{"compound": "ordered PbZr0.5Ti0.5O3", "space_group": "R3m", "system": "Re_Pb defect, substitutional site 3a, coordination number 9 with O ligands, mean bond length at the site 2.77 Å", "method": "DD-RSH-CAM", "remark": "this charge state isn't settled", "nearest-neighbour distance dNN of Re (neighbour: O), charge +4 [Å]": 1.65, "Re displacement from the ideal lattice site, charge state +4 [Å]": 1.03, "nearest-neighbour distance dNN of Re (neighbour: O), charge +2 [Å]": 1.87, "Re displacement from the ideal lattice site, charge state +2 [Å]": 0.81, "nearest-neighbour distance dNN of Re (neighbour: O), charge 0 [Å]": 2.00, "Re displacement from the ideal lattice site, charge state 0 [Å]": 1.42}